Simulation summary

Task: estimate the r²SCAN+D4+SOC result for C13H10N4Te5 (space group C2) (+1.5% biaxial strain in the (010) plane, other dimensions held).
Answer: hole effective mass (harmonic mean over directions) 1.332 m0

Task: estimate the r²SCAN+D3(BJ)-ATM result for monoclinic dizinc pyrophosphate (space group P21/c).
Answer: hole effective mass (harmonic mean over directions) 1.875 m0

Q: What does TPSS give for Mg2GeO4 (space group C2/m) (on the lattice of Mg2SnO4) (remark: doubtful: a control may not isolate what it is meant to, or may not be quite as described)?
A: The hole effective mass (harmonic mean over directions) is 2.473 m0 and the median of the optical transition energies is 9.489 eV.

Q: What does HSE06+D3 give for monoclinic C2H4N2Te2 (space group P21/c) (remark: doubtful)?
A: The hole effective mass (harmonic mean over directions) is 1.056 m0.

Task: estimate the LDA result for C6H6S6 (space group P21/c).
Answer: hole effective mass (harmonic mean over directions) 3.547 m0

Q: What does r²SCAN give for MgZn3STe3 (space group Amm2) (-2% uniaxial strain along [100])?
A: The hole effective mass (harmonic mean over directions) is 0.305 m0, the energy relative to the unstrained structure is 2.304 meV/atom and the uniaxial tensile stress (negative in compression) is -1.312 GPa.

Q: What does rev-vdW-DF2 give for tetragonal ordered Sn0.625Ge0.375O (space group P4mm) (-1.2% (001) biaxial strain)?
A: The hole effective mass (harmonic mean over directions) is 2.648 m0, the energy relative to the unstrained structure is 3.083 meV/atom and the avg. in-plane stress (+ = tension) is -2.314 GPa.

Q: What does r²SCAN give for Sr5Bi2OS (space group P4/mmm)?
A: The hole effective mass (harmonic mean over directions) is 0.229 m0, the shear modulus (VRH average) is 28.88 GPa, the E_VRH is 70.59 GPa, the C11 is 85.69 GPa and the C12 is 18.30 GPa.